Computed values

| formula | symmetry | method | extinction coefficient k of the film at 365 nm | Re(ñ) of the film at 365 nm |
|---|---|---|---|---|
| CrZrAs2 | P63mc | r2SCAN, with independent particles | 2.42 | 2.89 |
| RuSm6O12 | R-3 | r2SCAN with the gap of HSE06, with independent particles | 0.83 | 1.93 |
| VTa2O6 | P42/mnm | r2SCAN with the gap of HSE06, with independent particles | 0.62 | 1.63 |
| Zr3Ca5F22 | P21212 | r2SCAN with the gap of HSE06, with independent particles | 0.00 | 1.57 |
| MgAg5Hg2 | Pbam | r2SCAN+rVV10, with independent particles | 2.27 | 0.82 |
| Mo4Sc3 | I4/mmm | r2SCAN, with independent particles | 3.18 | 3.02 |
| Y3HgTe2 | Immm | r2SCAN+rVV10, with independent particles | 1.71 | 2.41 |
| CsCl-type BePd | - | r2SCAN, with independent particles | 2.30 | 1.91 |
| Tl2Sr | P63/mmc | r2SCAN, with independent particles | 2.67 | 1.45 |
| Ga3S4 | Fd-3m | r2SCAN, with independent particles | 0.52 | 3.15 |
| cubic VSrO3 | Pm-3m | r2SCAN+U, with independent particles | 0.77 | 2.17 |
| PdZrSb | Pnma | r2SCAN, with independent particles | 2.41 | 2.63 |